First-principles data

Formula & Space group & Functional & Remark & Energy of mixing from AuCu3 and AuAg3 in the Pm-3m structure [meV/atom] \\
\hline
AuCuAg$_2$ & P4/mmm & RPA@r2SCAN & doubtful: the cell and its end members may not have kept one structure & 37.41 \\